Calculated properties

crystal	symmetry	functional	remark	E_f [eV atom⁻¹]	measured
SrCuSn	P63/mmc	rev-vdW-DF2	doubtful: it includes the strain energy of another functional's geometry	-0.4	-
IrNi3Ag6Al2	P3m1	TM	doubtful: it includes the strain energy of another functional's geometry	0.1	-
TaW3Se7Te	P3m1	SevenNet-0 (machine-learned potential)	doubtful: it includes the strain energy of another functional's geometry	-0.6	-
rutile tungsten(IV) oxide	-	r2SCAN meta-GGA	-	-2.0	WO2 (P21/c): formation enthalpy = -1.97 eV/atom (298 K)
CaScAl6	P4/mmm	DFT (PBEsol)	-	-0.3	-
AgInSn	F-43m	HSE06 hybrid DFT	-	0.0	-
HfCuSi2	P4/nmm	DFT (PBEsol)	-	-0.6	-
Ca2Ga6SiGe	Amm2	r2SCAN-L	doubtful: it includes the strain energy of another functional's geometry	-0.3	-
Ru3PtNi2	P3m1	DFT-LDA	-	0.1	-
V2Os	P-3m1	SOGGA11	-	-0.3	-
Li2ReO3	R-3c	DFT (PBEsol)	not the ground state	-1.7	-
NaAgTa2N4	P1	DFT (PBEsol)	doubtful: it relaxed to a cell whose proportions differ from the given one's by over 8%	-0.7	-
CaCoNiSiGe	P4mm	r2SCAN meta-GGA	-	-0.6	-
BiAlO3	Pcca	DFT (PBEsol)	-	-2.2	-
UPt4B	P6/mmm	MACE-MPA-0 (machine-learned potential)	-	-0.5	-
ordered BaHf0.5Zr0.5Sb2	P2/m	SCAN+rVV10	doubtful: it includes the strain energy of another functional's geometry	-0.9	-
Pt5Si	P-62m	HSE06 hybrid DFT	doubtful: it includes the strain energy of another functional's geometry	-0.2	-
Hf5Co	Cmmm	r2SCAN meta-GGA	doubtful: it includes the strain energy of another functional's geometry	0.1	-
Cd2CoPtN	P4/mmm	WC	doubtful: it includes the strain energy of another functional's geometry	0.2	-
YTaN2O	Fmmm	r2SCAN meta-GGA	-	-2.2	-
Cr4Zn2CO	P-3m1	DFT (PBEsol)	not the ground state; doubtful	-0.2	-
LaTlTe2	R-3m	DFT-LDA	-	-1.1	-
HfSi	Cmmm	r2SCAN meta-GGA	-	-0.4	HfSi (Pnma): formation enthalpy = -34 kcal/mol, or -0.737 eV/atom (298 K, listed as formation energy)
W3VSe8	P-6m2	BEEF-vdW	doubtful: it includes the strain energy of another functional's geometry	-0.5	-